fresnoite-type Rb2V3O8 | r²SCAN+U and HSE06 (remark: signs depend on the cell's orientation) | piezoelectric modulus d15: 25.5 pC/N | piezoelectric modulus d31: -0.6 pC/N | piezoelectric modulus d33: 9.3 pC/N